HfZrAu₄Cu₂Zn₄ in C2/m / MS1 (remark: doubtful: it includes the strain energy of another functional's geometry) / E_f: -0.36 eV atom⁻¹